First-principles data

* ordered SnS1.25Te0.75 (space group P3m1, no. 156), uniaxial strain ε = -1% along [1-100]: rev-vdW-DF2 N(E) within ~0.4 eV of EF 0.366 states/eV per atom, strain energy 0.508 meV atom⁻¹, uniaxial stress (+ tensile, − compressive) -0.568 GPa
* Co2PtSc (space group P4/mmm, no. 123), AFM ↑↑↓↓: HISS N(E) within ~0.4 eV of EF 0.284 states/eV per atom, largest local magnetic moment (spin contribution) 1.694 μ_B, total energy relative to the calculation initialised with parallel magnetic moments -41.27 meV per Co atom
* MnAlSn (space group P4/nmm), spins up-up-down-down: HSE06 N(E) within ~0.4 eV of EF 0.298 states/eV per atom, largest local magnetic moment (spin contribution) 3.531 μ_B
* V6ZrHfGe4 (space group Amm2, no. 38), -2.4% isotropic strain within the (001) plane: r2SCAN+D3(BJ) (remark: doubtful: the average over energy may be far from the value at the Fermi level itself, and can even change the other way) N(E) within ~0.4 eV of EF 0.460 states/eV per atom
* Rh2AgGe (space group Fm-3m): WC N(E) within ~0.4 eV of EF 0.533 states/eV per atom
* Al6RuRh5 (space group Cmmm, no. 65): HSE06 N(E) within ~0.4 eV of EF 0.110 states/eV per atom
* RuGa2 (space group P4/mmm): HSE06 N(E) within ~0.4 eV of EF 0.289 states/eV per atom, Voigt–Reuss–Hill shear modulus 75.97 GPa, E_VRH 194.7 GPa, highest zone-center phonon frequency of the computed cell 319.3 cm^-1, Poisson's ratio (Hill) 0.281, longitudinal sound velocity vl (polycrystalline) 5.592 km s⁻¹
* CoW4P (space group P4/mcc, no. 124): optB88-vdW N(E) within ~0.4 eV of EF 0.519 states/eV per atom
* Cd5FeZr6 (space group Immm, no. 71), constrained to the Zr6FeZn5 lattice: PBEsol N(E) within ~0.4 eV of EF 0.651 states/eV per atom
* AlRh2Pt3 (space group Cmmm, no. 65), constrained to the Pt3Cu2Al lattice: vdW-DF-cx N(E) within ~0.4 eV of EF 1.142 states/eV per atom
* FeMn5Pt6 (space group C2/m, no. 12), constrained to the Ni6Mn5Fe lattice: HSE06 (remark: doubtful: it relaxed to a cell whose proportions differ from the given one's by over 8%) N(E) within ~0.4 eV of EF 0.249 states/eV per atom, spin polarisation in the vicinity of the Fermi level -9.53 %, largest local magnetic moment (spin contribution) 4.093 μ_B
* Ni3CuIr4 (space group Fmm2, no. 42): PBEsol N(E) within ~0.4 eV of EF 1.274 states/eV per atom
* Mn2Ga3 (space group P4/m), spins ferromagnetic: PBEsol N(E) within ~0.4 eV of EF 0.539 states/eV per atom, spin polarisation in the vicinity of the Fermi level -16.67 %, largest local magnetic moment (spin contribution) 2.425 μ_B
* SnGa2Co3Ge (space group C2/c, no. 15), moments aligned ferromagnetically: PBEsol N(E) within ~0.4 eV of EF 0.605 states/eV per atom, spin polarisation in the vicinity of the Fermi level -2.13 %, largest local magnetic moment (spin contribution) 0.357 μ_B
* Cu4Ag2Al9 (space group C2/m), +1.5% uniaxial strain along [010], other dimensions held: PBEsol N(E) within ~0.4 eV of EF 0.326 states/eV per atom, strain energy 1.811 meV atom⁻¹, uniaxial stress (+ tensile, − compressive) 2.549 GPa
* Sc4CSeS2 (space group P-1, no. 2), -2.4% isotropic strain within the (001) plane: r2SCAN N(E) within ~0.4 eV of EF 0.302 states/eV per atom, strain energy 14.24 meV atom⁻¹, mean in-plane normal stress in the tension-positive convention -5.745 GPa
* Ni9Fe2Co (space group P4/mmm, no. 123), constrained to the CoPd2Ni9 lattice: r2SCAN N(E) within ~0.4 eV of EF 0.811 states/eV per atom, spin polarisation in the vicinity of the Fermi level -64.38 %, largest local magnetic moment (spin contribution) 3.190 μ_B
* IrTiHf2O8 (space group C2/m, no. 12), -1.5% isotropic strain within the (001) plane: PBEsol N(E) within ~0.4 eV of EF 0.384 states/eV per atom, spin polarisation in the vicinity of the Fermi level -30.44 %, largest local magnetic moment (spin contribution) 0.569 μ_B, strain energy 4.634 meV atom⁻¹, mean in-plane normal stress in the tension-positive convention -4.057 GPa
* Ru3VO8 (space group C2/m, no. 12), pressurized to 5 GPa: LDA N(E) within ~0.4 eV of EF 0.582 states/eV per atom
* ordered Sn1.5Ge2.5Pb3 (space group Cm, no. 8): r2SCAN N(E) within ~0.4 eV of EF 0.153 states/eV per atom
* Pt2Sn3Te10 (space group P-3m1, no. 164): rev-vdW-DF2 N(E) within ~0.4 eV of EF 0.499 states/eV per atom
* Ni2Pt4RuMnFe4 (space group P4mm, no. 99): HSE06 N(E) within ~0.4 eV of EF 0.333 states/eV per atom, spin polarisation in the vicinity of the Fermi level -31.18 %, largest local magnetic moment (spin contribution) 4.226 μ_B
* Co3MnHf2 (space group P63/mmc, no. 194): HISS (remark: not the ground state) N(E) within ~0.4 eV of EF 0.365 states/eV per atom, spin polarisation in the vicinity of the Fermi level 6.36 %, largest local magnetic moment (spin contribution) 3.597 μ_B
* FeCo (space group P-3m1, no. 164): r2SCAN N(E) within ~0.4 eV of EF 0.460 states/eV per atom, spin polarisation in the vicinity of the Fermi level -42.22 %, Voigt–Reuss–Hill shear modulus 117.9 GPa, E_VRH 295.8 GPa, C11 374.3 GPa, C12 121.0 GPa
* Fe2SrBa3S9 (space group P3m1, no. 156): HSE06 (remark: not the ground state) N(E) within ~0.4 eV of EF 0.419 states/eV per atom, spin polarisation in the vicinity of the Fermi level -14.60 %, largest local magnetic moment (spin contribution) 3.440 μ_B
* Al3FeZr2 (space group P63/mmc, no. 194): LDA (remark: not the ground state) N(E) within ~0.4 eV of EF 0.967 states/eV per atom
* Sn3WS4Se4 (space group Pm, no. 6): r2SCAN+rVV10 N(E) within ~0.4 eV of EF 0.206 states/eV per atom
* MoCr4N3 (space group P63/mmc, no. 194): AM05+SOC N(E) within ~0.4 eV of EF 0.917 states/eV per atom, largest local magnetic moment (spin contribution) 2.258 μ_B, maximum magnitude of the site-projected orbital moment 0.021 μ_B
* Sn4Ni4Ru3FeMn4 (space group P-43m, no. 215): BEEF-vdW N(E) within ~0.4 eV of EF 0.613 states/eV per atom, spin polarisation in the vicinity of the Fermi level -2.75 %, largest local magnetic moment (spin contribution) 3.505 μ_B
* GaAuSc (space group P-6m2, no. 187): OFR2 N(E) within ~0.4 eV of EF 0.443 states/eV per atom
* Co4Nb3Ge4 (space group Immm, no. 71): BEEF-vdW N(E) within ~0.4 eV of EF 0.753 states/eV per atom
* Pd15CoMn4 (space group P4/mmm, no. 123), constrained to the Mn4CoNi15 lattice: PBEsol N(E) within ~0.4 eV of EF 0.950 states/eV per atom, spin polarisation in the vicinity of the Fermi level 17.64 %, largest local magnetic moment (spin contribution) 3.085 μ_B